DFT results

1. HfZr2Ni2Pd2P4 in Pm, no. 6: r²SCAN Hf-5d N(EF) per eV per Hf atom 0.23, Zr-4d N(EF) per eV per Zr atom 0.32, Ni-3d N(EF) per eV per Ni atom 0.22, Pd-4d N(EF) per eV per Pd atom 0.094, P-3p N(EF) per eV per P atom 0.081
2. tin bismuth antimonide Sn2BiSb2 in R-3m, no. 166: r2SCAN+rVV10 Sn-5s N(EF) per eV per Sn atom 0.063, Sn-5p N(EF) per eV per Sn atom 0.44, Bi-6s N(EF) per eV per Bi atom 0.017, Bi-6p N(EF) per eV per Bi atom 0.61, Sb-5s N(EF) per eV per Sb atom 0.063, Sb-5p N(EF) per eV per Sb atom 0.23
3. C12H34Cl6O14Tb2 in P-1: r2SCAN+rVV10 effective mass mn* for electrons 10° away from [110] 2.6 m0, effective electron mass at 17° to the c direction 5.8 m0, effective mass mn* for electrons 26° away from [1−10] 11 m0
4. rubidium magnesium neptunium selenide Rb2MgNp2Se6 in C2/m, no. 12: r2SCAN+rVV10 hole effective mass along the b axis 2.6 m0, hole eff. mass (a direction) 2.8 m0
5. strontium silver antimonide Sr2AgSb2 in C2/m, no. 12: r2SCAN+rVV10 Ag 4d orbital occupancy per atom 9.9, occupied Ag 4d band center relative to the Fermi level -5.71 eV, Sb 5s orbital occupancy per atom 1.7, occupied Sb 5s band center relative to the Fermi level -9.61 eV, Sb 5p orbital occupancy per atom 4.5, occupied Sb 5p band center relative to the Fermi level -2.56 eV
6. Mo-Co-Ni compound MoCoNi4 in C2/m, no. 12: r²SCAN intraband plasma frequency 3.04 eV, Fermi-surface rms average of vF 2.48 ×10⁵ m/s, product of resistivity and mean free path 15.0 ×10⁻¹⁶ Ω m², ωp,min 2.64 eV, Drude plasma energy (maximum over directions) 3.37 eV, figure of merit ρλ along the optimal transport axis 12.2 ×10⁻¹⁶ Ω m²
7. rubidium lithium technetium chloride RbLiTcCl6 in P-31c, no. 163: r2SCAN+rVV10 principal component of the electric field gradient at the rubidium site -3.74 ×10²¹ V/m², asymmetry parameter of the electric field gradient at Rb 0.00, Rb quadrupolar coupling magnitude 12.1 MHz, frequency of the uppermost Rb NQR line 6.04 MHz, principal component of the electric field gradient at the lithium site 0.011 ×10²¹ V/m², asymmetry parameter of the electric field gradient at Li 0.03
8. V-Cr-Mn compound V3Cr2Mn in P4/mmm, no. 123: r²SCAN interband ε2 averaged over 800–2500 nm 23
9. Rb3LaAs2O6 in P-3m1, no. 164: r2SCAN shifted to the HSE06 gap direct absorption onset at α = 1 μm⁻¹ 5.00 eV, calculated excess of the optical onset over the energy gap 0.19 eV, direct absorption onset at α = 10 μm⁻¹ 5.03 eV, α_dir(589 nm) 0.00 per μm, ideal PCE at 0.5 μm absorber thickness (direct transitions only) 0.0 %
10. FeAl(BO3)2 in R-3, no. 148: r2SCAN+U Fe 3d orbital occupancy per atom 5.6, occupied Fe 3d band center relative to the valence band maximum -5.84 eV, Al 3p orbital occupancy per atom 0.7, occupied Al 3p band center relative to the valence band maximum -4.72 eV, B 2p orbital occupancy per atom 1.0, occupied B 2p band center relative to the valence band maximum -4.83 eV
11. La4SnAs2Se in P2/m, no. 10: r2SCAN+rVV10 C46 19.0 GPa
12. BaPdMoO6 in P312: r²SCAN C11 184 GPa, C12 99.5 GPa, C13 60.6 GPa, C33 103 GPa, C44 32.9 GPa, C15 14.4 GPa